Simulation summary

r²SCAN gives LiBiS₂ (#156) a heat of formation of -0.84 eV per atom. r²SCAN gives LaBi₃Ge₃Se₃S₉ (#161) a heat of formation of -0.66 eV per atom. r2SCAN+rVV10 gives Nb7In (Im-3m) a heat of formation of -0.02 eV per atom. r²SCAN predicts that CdGe₆Si₂S (#160) has a heat of formation of -0.12 eV per atom.